First-principles data

formula  space group  case  functional  remark  result
α-aluminum(III) oxide  -  phosphorus in an interstitial position (P_{i})  r2SCAN with HSE06 band edges  a lower state may be missing; an unsure finite-size correction  relaxation energy (electron capture at charge +4) 2.06 eV; mean phonon energy (electron capture at charge +4) 93 meV; lower bound on the Huang Rhys factor (electron capture at charge +4) 22.2; classical barrier to nonradiative capture (electron capture at charge +4) 1.70 eV
m-hafnium(IV) oxide  -  vacancy-hydrogen pair (V_{O}–H_{i}), O sublattice position coordinated by 3 Hf atoms, mean separation 2.08 Å, total spin magnetization 0 μB (charge state +1), 1 μB (charge state 0)  HSE06 hybrid DFT  one charge is never the lowest (negative U); from an extrapolated curve; such values missed their lab check  relaxation energy (charge 0, from the geometry of charge +1) 0.76 eV; Huang Rhys factor (charge 0, from the geometry of charge +1) 20
4H-carborundum  P6_3mc  chlorine-vacancy pair (Cl_{C}–V_{Si}), on a hexagonal C lattice site and a quasi-cubic Si lattice site, total spin moment 2 μB in the +1 charge state and 1 μB in the 0 charge state  DD-r2SCAN  the spin is unsure; such values missed their lab check  relaxation energy (charge +1, from the geometry of charge 0) 0.35 eV; Huang Rhys factor (charge +1, from the geometry of charge 0) 5.1; effective phonon energy (charge +1, along the +1/0 configuration coordinate) 58 meV; relaxation energy (charge 0, from the geometry of charge +1) 0.35 eV; Huang Rhys factor (charge 0, from the geometry of charge +1) 5.0; effective phonon energy (charge 0, along the +1/0 configuration coordinate) 61 meV
diamond cubic elemental silicon  -  aluminum-carbon pair (Al_{Si}–C_{i}), N↑ − N↓ equivalent to 0 μB at q = +1 and 1 μB at q = 0, higher-lying local minimum at q = 0  r2SCAN meta-GGA  it has rearranged away from the named sites; the same atoms are lower as another defect; such values missed their lab check  relaxation energy (charge +1, from the geometry of charge 0) 0.04 eV; Huang Rhys factor (charge +1, from the geometry of charge 0) 1.6; effective phonon energy (charge +1, along the +1/0 configuration coordinate) 25 meV; relaxation energy (charge 0, from the geometry of charge +1) 0.04 eV; Huang Rhys factor (charge 0, from the geometry of charge +1) 1.7; effective phonon energy (charge 0, along the +1/0 configuration coordinate) 26 meV